Simulation summary

Calculations on Zr2Ir3Si4 in Cmce, orthorhombic with DFT (r2SCAN) yield a ⟨V_Bader⟩(Zr) of 13.5 Å^3, a ⟨V_Bader⟩(Ir) of 21.1 Å^3 and a ⟨V_Bader⟩(Si) of 11.6 Å^3.